LAK predicts that K2P3 (No. 69) has a theoretical difference between the direct and fundamental band gaps (LAK) of 0.00 eV.
r2SCAN predicts that K2Cu3O4 (No. 12) has a ΔEf of -1.01 eV/atom.